Crystal & Space group & Functional & Result \\
\hline
Ca6AgAuIn4 & I4/mmm & LDA & average DOS within approximately ±0.4 eV of the Fermi level 0.519 states/eV per atom \\
Ag1 Au1 Pd3 Sn1 & Pm, No. 6 & r²SCAN & average DOS within approximately ±0.4 eV of the Fermi level 0.295 states/eV per atom; Γ-point frequency of the computational cell's topmost phonon branch 190.0 cm⁻¹; enthalpy of mixing ΔH$_{mix}$ from the Cmmm end members Pd$_{3}$Ag$_{2}$Sn and Pd$_{3}$Au$_{2}$Sn -6.328 meV per atom \\
CaZn & Pm-3m & HISS & average DOS within approximately ±0.4 eV of the Fermi level 0.546 states/eV per atom; Γ-point frequency of the computational cell's topmost phonon branch 171.7 cm⁻¹ \\
A15 Nb$_{3}$Ir & - & SCAN & average DOS within approximately ±0.4 eV of the Fermi level 0.665 states/eV per atom \\
Ga1 V1 & P2$_{1}$/m, No. 11 & r2SCAN+rVV10+SOC & average DOS within approximately ±0.4 eV of the Fermi level 0.543 states/eV per atom \\
Au1 Ir1 Sr4 & P4/mmm, No. 123 & r2SCAN+SOC & average DOS within approximately ±0.4 eV of the Fermi level 0.341 states/eV per atom \\
Ca2HfZrSb3P & Pm & HSE06 & average DOS within approximately ±0.4 eV of the Fermi level 0.163 states/eV per atom; enthalpy of mixing ΔH$_{mix}$ from the P2/m end members Ca$_{2}$HfZrSb$_{4}$ and Ca$_{2}$HfZrP$_{4}$ 36.50 meV per atom \\
Au1 Rh3 Zn2 & P4/mmm, No. 123 & HSE06 & average DOS within approximately ±0.4 eV of the Fermi level 0.598 states/eV per atom \\